Simulation summary

PBEsol ΔSCF on r²SCAN+rVV10 geometries predicts that a P atom (bonded to 3 H, and to Al of the surface) of intact adsorbed PH3 on (0001)-oriented AlN with three-quarters of a monolayer of fluorine atoms, referenced to the topmost aluminum layer (coverage = 1.00/nm2) (remark: its lab check passed, but had no case like this; the slab has an unscreened polarization field; the slab's own field lowers the top's lines by roughly 0.55 eV against the substrate's; a bond of the surface opens) has a BE(P 2p3/2) relative to E_vac of the surface prior to adsorption (single-line experimental calibration) of 137.15 eV.
HSE06 ΔSCF on r²SCAN+rVV10 geometries gives a surface P atom (bonded to 3 In, and to Si of the adsorbate; 0.4 Å below the adsorbate-free surface's top heavy atom) beside reacted SiH2Cl2 (split into ClH2Si (on P) and Cl (on In)) on clean (110) surface of InP (coverage = 0.68/nm2) (remark: its lab check passed, but had no case like this; other products may be lower) a BE(P 2p3/2) relative to E_vac of the surface prior to adsorption (single-line experimental calibration) of 133.97 eV and a P 2p3/2 BE shift from the substrate signal of 0.63 eV.